Calculated properties

An O atom (bonded to 2 In and 2 Ga; 3.29 Å from the defect) at an O vacancy holding one H (charge -1; as H on metal; the missing O was bonded to 3 In and 1 Ga; nearest metals Ga at 1.7 Å, In at 1.8 Å, In at 2.5 Å, Ga at 3.6 Å and Ga at 3.7 Å) in amorphous In-Ga oxide (In:Ga = 1:1) was studied in LAK on r²SCAN geometries (remark: such values missed their lab check; a learned potential made the glass; metals trap two of the electrons, and in HSE06 such forms are almost never as stable as charge +1), where its quadrupole coupling C_Q of ¹⁷O equals 2.30 MHz.

one Pd atom on free-standing monolayer InSe with one Se vacancy in the upper face was studied in r²SCAN+rVV10 (remark: this method missed its lab check), where its binding energy (at its deepest site, against the free atom, positive if bound) equals 5.27 eV, its energy relative to the free atom (at the transition state for passing through) equals -3.01 eV, its energy relative to bulk Pd (at its deepest site) equals -0.83 eV and its energy relative to bulk Pd (at the transition state for passing through) equals 1.43 eV.

The reaction Al(C2H5)2* + F* → Al vacancy + AlF(C2H5)2(g) at a top Al atom (originally bonded to 3 O and 3 F) on fluorinated α-Al<sub>2</sub>O<sub>3</sub> (0001) surface with an F coverage of 15.3 nm⁻² (periodic surface cell, 1.37 nm² in area) was studied in ωB97M-V//r²SCAN+rVV10 (remark: not checked against measurements), where its desorption energy of the etch product equals 1.96 eV.

Within HSE06 ΔSCF on r²SCAN geometries, an As<sub>Si</sub>-N<sub>O</sub> pair in alpha-quartz silicon(IV) oxide [P3<sub>2</sub>21, No. 154] (charge 0, atom: As with 1 N at 1.66 Å and 3 O at 1.72 to 1.73 Å, part of the defect) (remark: such values missed their lab check) is found to have a core-level As 3d binding-energy shift (relative to As on Si's site at charge +1) of -2.50 eV.

the reaction CH3C(N)NC(CH2)CH2* → CH2C(CH2)NC(CH2)N* + H* on Ni-terminated δ-Ni2Si(100) (axes b < a < c) was studied in optB88-vdW//rev-vdW-DF2 (remark: the same calculation in rev-vdW-DF2 missed its lab check), where its activation barrier from the adsorbed reactant equals 1.21 eV.

the reaction Mo(PhEt)2* → Mo(cyclo[C(CHCH3)CHCHCHCHCH])(PhEt)* + H* on Mo(110) precovered with 9.1 NH per nm² (1.75 nm² cell, PhEt: ethylbenzene) was studied in RPBE//rev-vdW-DF2 (remark: the layer rearranges into a higher form than its reference, and a lower one may exist; it binds differently on the clean surface), where its energy of the transition state less that on the clean surface, both relative to the gas equals 2.06 eV.

Me-amd* + BH<sub>2</sub>* formation from BH<sub>2</sub>N(C(CH<sub>3</sub>)(NCH<sub>3</sub>))(CH<sub>3</sub>)* on a (10-15)-oriented Ru surface (Me-amd: N,N'-dimethylacetamidinate) was studied in rev-vdW-DF2 (remark: this method missed its lab check), where its activation barrier from the adsorbed reactant equals 0.81 eV and its energy of the transition state relative to the gas-phase reactant equals -2.81 eV.

Within LAK on r²SCAN geometries, a Ga atom (bonded to 4 O and 1 H; to 4 O without the defect; 2.14 Å from the defect) at interstitial H (charge -1; as H on metal; nearest metals In at 1.9 Å, Zn at 2.1 Å, Ga at 2.1 Å, Zn at 2.3 Å and In at 3.1 Å) in InGaZnO<sub>4</sub> in the amorphous phase (remark: such values missed their lab check; a learned potential made the glass; usually not the lowest form at this charge) is found to have a quadrupole coupling C_Q of ⁷¹Ga of 18.5 MHz.

the gas-phase ligand exchange RhCp(CO)2 + AlH3 → RhH(CO)2 + AlH2Cp was studied in PBE0-D3(BJ)//ωB97X-D3(BJ) (remark: not checked against measurements; the saddle lies below the separated products; part of the path wasn't followed, so the barrier may be higher), where its activation enthalpy at 298 K (from separated reactants, singlet path) equals -8.7 kJ/mol.

Within r2SCAN, an O atom (bonded to 3 In and 1 Ga; 2.89 Å from the defect) at an O vacancy holding one H (charge -1; as H on metal; the missing O was bonded to 2 In, 1 Ga and 1 Zn; nearest metals Ga at 1.9 Å, Zn at 1.9 Å, In at 2.1 Å, In at 2.3 Å and In at 3.7 Å) in amorphous In-Ga-Zn-O (In:Ga:Zn = 3:1:2) (remark: such values missed their lab check; a learned potential made the glass; metals trap two of the electrons, and in HSE06 such forms are almost never as stable as charge +1) is found to have a quadrupole coupling C_Q of ¹⁷O of 3.78 MHz and a field-gradient asymmetry η of 0.25.

ScPdSn [P-62c, No. 190] (geometry optimized at the r²SCAN level) was studied in LAK + Boltzmann transport with a constant relaxation time (remark: the same calculation in r2SCAN missed its lab check on Hall coefficients for a constant mean free path; a component's sign depends on the scattering that is assumed; so anisotropic that a polycrystal's value can lie far from the mean), where its ordinary weak-field Hall coefficient at 295 K (negative if electron-like) (field along a) equals -4.64 ×10⁻¹⁰ m³/C, its ordinary weak-field Hall coefficient at 295 K (negative if electron-like) (field along c) equals 8.91 ×10⁻¹⁰ m³/C and its ordinary weak-field Hall coefficient at 295 K (negative if electron-like) (averaged over directions) equals -0.124 ×10⁻¹⁰ m³/C.

[Zn(C<sub>7</sub>H<sub>6</sub>N<sub>2</sub>)(H<sub>2</sub>O)<sub>5</sub>]2+ (solvent: water) (octahedral, singlet, ligand bound by 1 ring N, protonated at ring N; ligand, in any protonation state: benzimidazole) was studied in B3LYP-D4/C-PCM with no outer waters, where its O-H bond length of the most positive H equals 0.971 Å, its zero-point energy equals 637.3 kJ/mol and its coordination number of Zn equals 6.

the dissociation of adsorbed C<sub>2</sub>H<sub>6</sub> into adsorbed C<sub>2</sub>H<sub>5</sub> and H on the Si/Ti-terminated Ti<sub>5</sub>Si<sub>3</sub>(0001) surface was studied in harmonic transition-state theory on optB88-vdW//rev-vdW-DF2 (remark: the same calculation in rev-vdW-DF2 missed its lab check on barriers; the program warned about an electronic state), where its log10 of the forward rate constant in s⁻¹ (200 °C) equals 8.8, its log10 of the forward rate constant in s⁻¹ (300 °C) equals 9.3, its log10 of the forward rate constant in s⁻¹ (400 °C) equals 9.7, its log10 of the backward rate constant in s⁻¹ (300 °C, per site at unit coverages) equals -5.9 and its log10 of the reaction probability per collision from the gas (300 °C) equals -2.5.

N on O's site in HfO2 [Pca21] (charge +2, spin 1/2, on the O site with 3 Hf at a mean 2.10 Å, about C1 symmetry) was studied in DD-PBE0 on HSE06 geometries (remark: the electron may be partly the host's own), where its net spin on all the Hf atoms equals 0.01 electrons, its net spin on all the N atoms equals 0.75 electrons and its net spin on all the O atoms equals 0.23 electrons.

An O atom (in Cl3MoO; bonded to Mo, and to 3 Co of the surface) of the adsorbed product of the step MoOCl4 → MoOCl3* + Cl* on bare Co(0001) (coverage 1.19 per nm²) was studied in r²SCAN ΔSCF on r²SCAN+rVV10 geometries (remark: not checked against measurements; the product may have lower forms), where its core-level O 1s binding-energy shift (relative to O bonded to Mo in gaseous MoOCl4, after adding the adsorbate-free surface's work function) equals -3.94 eV, its initial-state part of the O 1s shift (relative to O bonded to Mo in gaseous MoOCl4, after adding the adsorbate-free surface's work function) equals -1.36 eV and its final-state (screening) part of the O 1s shift (relative to O bonded to Mo in gaseous MoOCl4, after adding the adsorbate-free surface's work function) equals -2.58 eV.

Interstitial C next to interstitial N in diamond cubic Si [Fd-3m] (charge -1, Cs symmetry, local vibrational mode: the 4th highest of 6) was studied in r2SCAN, where its harmonic wavenumber equals 723 cm-1, its harmonic wavenumber (¹⁵N in place of ¹⁴N at the defect's N) equals 707 cm-1 and its harmonic wavenumber (³⁰Si in place of ²⁸Si at a Si 1.74 Å from the defect's N) equals 718 cm-1.